DFT results

Formula & Space group & System & Method & Remark & Result \\
\hline
amorphous Ga-Zn oxide (Ga:Zn = 1:2) & - & Zn atom (bonded to 3 O; to 4 O without the defect; 2.52 Å from the defect) at an O vacancy (charge +2; the missing O was bonded to 1 Ga and 3 Zn; nearest metals Zn at 2.1 Å, Zn at 2.3 Å, Zn at 2.5 Å, Ga at 3.1 Å and Zn at 3.3 Å) & LAK on r²SCAN geometries & such values missed their lab check; a learned potential made the glass; includes a lasting rearrangement of the glass & quadrupole coupling C_Q of ⁶⁷Zn 49.9 MHz \\
gas-phase addition Mo((CH3)3CN)2Cl2 + SiH4 → Mo((CH3)3CNH)((CH3)3CN)(SiH3)Cl2 & - & - & transition-state theory with Eckart tunneling on ωB97M-V//ωB97X-D3(BJ) & not checked against measurements; may be far slower at low pressure & log10 of the rate constant in cm³ molecule⁻¹ s⁻¹ (100 °C, high-pressure limit) -31.1; log10 of the rate constant in cm³ molecule⁻¹ s⁻¹ (200 °C, high-pressure limit) -27.5; log10 of the rate constant in cm³ molecule⁻¹ s⁻¹ (300 °C, high-pressure limit) -25.1; log10 of the rate constant in cm³ molecule⁻¹ s⁻¹ (400 °C, high-pressure limit) -23.4 \\
gaseous MgCp2(OH2) & - & name: aquabis(cyclopentadienyl)magnesium & PBE0-D3(BJ)//ωB97X-D3(BJ) & not checked against measurements; more diffuse functions might bind the anion more & adiabatic electron affinity (the anion is rearranged) 0.22 eV; anion vertical detachment energy (the anion is rearranged) 0.24 eV \\
gas-phase ligand exchange between CoCl$_{2}$ and SiH$_{2}$Cl$_{2}$ to form CoHCl and SiHCl$_{3}$ & - & - & PBE0-D3(BJ)//ωB97X-D3(BJ) & not checked against measurements & reaction enthalpy at 298 K 59.4 kJ/mol \\
Ru substituting for Mo at the (112)[1-10] symmetric tilt grain boundary in C11b MoSi2 & - & 2.44 solute atoms per nm² & LAK + Landauer transport & the same calculation in r2SCAN missed its lab check on pure metals' clean boundaries; may not be converged; sensitive to the cell, as the crystal has few channels & specific resistance added to the clean boundary's 22.4 fΩ m²; specific resistance 38.8 fΩ m²; mean electron reflection probability 81.8 %; Landauer conductance per area 0.02112 ×10¹⁵ S/m² \\
hexagonal La$_{2}$O$_{3}$ & P$\bar{3}$m1, No. 164 & substitutional N impurity at the O site (NO), total magnetization (μB): 0 for q = +7, 1 for q = +6, metastable minimum for q = +7 & r2SCAN & it has rearranged away from the named sites; one charge is never the lowest (negative U); an unsure charge correction; one charge would lose its carrier to a band; the host also self-traps holes; from an extrapolated curve; such barriers missed their lab check, and real ones can be far lower & Marcus capture barrier (hole capture at charge +6) 0.74 eV \\
bare AlN(10-10) & - & ordered monolayer of the thiol C12H10S (R-SH → RS* + H*, R = biphenyl-4-yl, H* on a surface anion) & BEEF-vdW on rev-vdW-DF2 geometries & this kind of calculation missed its lab check & packing density with the lowest energy per molecule (out of 2.59, 3.24 and 4.32) 3.24 molecules/nm² \\
cubic Y$_{2}$O$_{3}$ & - & migration of the Cl$_{O}$–V$_{O}$ pair, path: the lowest for long-range travel, charge +1 & r2SCAN & a change of spin could lower the barrier; a rival form or path lies close; not checked against measurements & migration volume (positive if pressure raises the barrier) 1.5 Å³; slope of the migration barrier with tensile biaxial strain in the (001) plane (minimum over orientations) -84 meV/%; slope of the migration barrier with tensile biaxial strain in the (001) plane (maximum over orientations) 57 meV/%; slope of the migration barrier with tensile strain under uniaxial stress along [110] (minimum over orientations) -96 meV/%; slope of the migration barrier with tensile strain under uniaxial stress along [110] (maximum over orientations) 86 meV/% \\
wurtzite AlN(0001) capacitor with Ru(0001) electrodes under short-circuit boundary conditions & - & 8 cation planes thick, hcp Ru strained to fit the film, abrupt single-domain model, with 1/3 N removed for each outermost cation at its top interface, polarized away from the top interface, planes counted from the interface that the polarization points away from & r²SCAN+rVV10 & not checked against measurements & mean cation Bader charge in cation plane 1 2.23 e; mean cation Bader charge in cation plane 2 2.40 e; mean cation Bader charge in cation plane 3 2.40 e; mean cation Bader charge in cation plane 4 2.40 e; mean cation Bader charge in cation plane 5 2.40 e; mean cation Bader charge in cation plane 6 2.40 e \\
bulk crystalline LiF & Fm-3m & etch reaction LiF(s) + PEt3(g) → LiF(PEt3)(g) & RPBE//r²SCAN+rVV10 & only r2SCAN+rVV10 has a lab check's verdict & overall reaction energy per atom removed 1.67 eV \\
ordered Hf$_{0.5}$Zr$_{0.5}$O$_{2}$ & Pc, No. 7 & Ti-C pair (TiHf–CO), polar orthorhombic phase, Hf and Zr in alternate (001) planes, charge +1, spin 1/2, on the O site with 2 Hf and 1 Zr at a mean 2.11 Å, about C1 symmetry, nucleus: Hf with 6 O at 2.10 to 2.29 Å and 1 C at 2.29 Å, 2.29 Å from the atom with the most spin & PBEsol on HSE06 geometries & this charge is never the stable one & net spin on the atom (in its Voronoi cell) 0.060 electrons \\
amorphous Ga-Zn oxide (Ga:Zn = 2:1) & - & H atom (neighbours Ga at 1.63 Å (which has 3 O), Zn at 1.87 Å (3 O); nearest O at 2.77 and 2.81 Å) at an O vacancy holding one H (charge 0; as H on metal; the missing O was bonded to 2 Ga and 1 Zn; nearest metals Zn at 1.7 Å, Ga at 1.8 Å, Ga at 2.2 Å, Zn at 3.8 Å and Zn at 3.8 Å) & r2SCAN & a learned potential made the glass; the structure isn't a minimum in HSE06; it may ionize in a larger cell; this form is never the stable one in HSE06 & net s spin on the atom (in its PAW sphere) 0.008 electrons \\